Calculated properties

At the MS2 level, Ge₃C [P3m1, trigonal] (P = 12 GPa) shows a computed band gap of 0.00 eV.

At the HSE06@PBE level, Na3SbS4 [I-43m] shows a computed band gap of 2.97 eV.

At the PBEsol level, HfNb₇N₈ [P2/m, monoclinic] shows a computed band gap of 0.00 eV.

Experiment gives Ta2O5 (phase not stated) a band gap of 4.0 eV (n-type). At the HSE06@PBE level, Ta₂O₅ (tantalum pentoxide) [I4/mmm, tetragonal] (P = 5 GPa) shows a computed band gap of 3.54 eV.